Calculated properties

zinc-blende ZnSe (F-43m), complex of an Al-for-Zn substitution and an In-for-Zn substitution, charge 0, Cs symmetry | HSE06 at r²SCAN's lattice | average distance between the defect Al and its 3 neighbouring Se atoms in a supercell of 64 lattice sites sampled at a single k-point: 2.440 Å